Computed values

[optB88-vdW//rev-vdW-DF2] (CH₃)₃CNH₂* → CH₃C(CH₂)(CH₃)NH₂* + H* on Ru(0001) precovered with 0.6 cymene nm⁻², 1.59 nm² cell, cymene: p-cymene (remark: the same calculation in rev-vdW-DF2 missed its lab check on clean surfaces' barriers; the clean surface's cell may differ in width): change in transition-state energy from the clean surface, with both energies relative to the gas = 0.20 eV
[rev-vdW-DF2] HCOOH* dissociation to HCOO* + H* on Cl/Ir(111) with 7.8 Cl atoms/nm², 1.03 nm² cell (remark: this method missed its lab check on clean surfaces' barriers; the search may have missed a lower arrangement of the layer; it binds differently on the clean surface): change in transition-state energy from the clean surface, with both energies relative to the gas = 1.07 eV
[r2SCAN+rVV10//rev-vdW-DF2] reaction chd* → cyclo[CH2CHCHCHCHCH]* + H* on Rh(111) precovered with 1.9 (MeCp) per nm², 1.57 nm² cell, chd: 1,3-cyclohexadiene (remark: the same calculation in rev-vdW-DF2 missed its lab check on clean surfaces' barriers; the saddle is mainly another motion than the bond's breaking; the slab's lower magnetic state isn't used; the clean surface's cell may differ in width; the clean surface's value is doubtful): change in transition-state energy from the clean surface, with both energies relative to the gas = 0.38 eV